Simulation summary

Calculations on Ca3MgOF6 (Pmn21) with SevenNet-0 (machine-learned potential) yield a Γ-point frequency of the computational cell's topmost phonon branch of 502.3 1/cm and a Mg4OF6–Ca4OF6 mixing energy (P42/nmc endmembers as reference) of 17.64 meV per atom.
With HSE06@PBE, we obtain for SnPbI6 (R3, No. 146) a theoretical minimum direct energy gap of 1.414 eV.
Calculations on a Si-on-N substitution (Si_N) in In3AlNSb3 (R3m, No. 160) ((0001) biaxial strain ε∥ = +1.2% (ordered-cell indexing), 1 of 4 sublattice sites) with MACE-MPA-0 (machine-learned potential) yield a substitution energy E_sub of 0.57 eV.
With LAK, we obtain for a neutral W-on-Zr antisite (W_Zr) in W2Zr (I41/amd, No. 141) (biaxially strained by -2.4% in the (001) plane, cell of 24 atoms) a density of states within about 0.4 eV of the Fermi energy of 0.416 states/eV per atom.
Calculations on TlAl (R-3m) with GGA-PBEsol yield an atomic volume of 23.1 Å³/atom.
Calculations on a Hf-on-Zr substitution (Hf_Zr) in CoTiZrSi2 (I-4m2, No. 119) (sublattice concentration 1/5) with GGA-PBE yield a density of states within about 0.4 eV of the Fermi energy of 0.775 states/eV per atom, a spin polarization near EF of 26.89 %, a total spin magnetic moment of the cell of 6.173 μB and a maximum site-projected spin moment of 0.772 μB.
Calculations on the (0001) surface of Mg2Li (P63/mmc, No. 194) (15.1 Å thick) with PET-OMat-S (machine-learned potential) yield a surface energy σ of 0.63 J/m2.
Calculations on a neutral native Nb interstitial (Nb_i) in NbP (P-6m2, No. 187) (36 atoms per supercell) with GGA-PBEsol yield a density of states within about 0.4 eV of the Fermi energy of 0.358 states/eV per atom.
With GGA-PBEsol, we obtain for a vanadium-on-Ti substitution in TiMnO3 (R3c, No. 161) (sublattice concentration 1/8) a total spin magnetic moment of the cell of 1 μB and a maximum site-projected spin moment of 4.139 μB.
Calculations on a neutral Al-on-Ga antisite (Al_Ga) in monoclinic AlGaO3 (30-site supercell, all Δμ = 0 relative to the elemental phases) with PBE+D3 (remark: doubtful: it includes the strain energy of another functional's geometry) yield a ΔEf of -3.05 eV.
Calculations on a neutral N interstitial in YSc2In3N6 (P3m1) (36-atom cell, from the pure elements) with SevenNet-0+D3(BJ) (machine-learned potential) yield a ΔEf of 1.79 eV.
With PBE+D3(BJ), we obtain for an isolated sheet of ReMoS4 (Cm, No. 8) (2 monolayers) a mean distance to the closest neighbouring atom of 2.386 Å, an out-of-plane distance between the outermost atoms of 9.326 Å and an average interlayer distance d of 6.032 Å.
Calculations on AlRu2Nb (P4/mmm, No. 123) with GGA-PBE yield a density of states within about 0.4 eV of the Fermi energy of 0.328 states/eV per atom.
Calculations on the (010) surface of Nb2V2CN3 (Cm) (4.6 Å film) with GGA-PBE yield a mean distance to the closest neighbouring atom of 2.004 Å, a separation of the film's two opposite outermost atomic planes of 3.104 Å and a shortest interatomic distance of 1.923 Å.
With PBE0@PBE, we obtain for the (0 0 1) surface of HfO2 (Pbca, No. 61) (15.2 Å thick) an ionization potential of 8.81 eV.
Calculations on a sheet of Hf2ZrSe6 (C2/m) (1 layer) with vdW-DF-C09 yield an electron affinity (EA) of 5.14 eV.